Computed values

rev-vdW-DF2 predicts that CH₃O-precovered (7.8 nm⁻²), Si-terminated NbSi₂(10-12) with adsorbed SiH₂I₂ (lateral cell area: 1.53 nm²) (remark: the surface itself rearranges; it may split as it lands) has an internal I-Si bond length of the adsorbate of 2.46 Å and an internal Si-H bond length of the adsorbate of 1.49 Å.